1. δ-MoN [P63mc], Sn substituting for Mo (site 2 of 2), 1 in 16: DFT (LDA) (remark: doubtful: it includes the strain energy of another functional's geometry) ΔE_sub 5.35 eV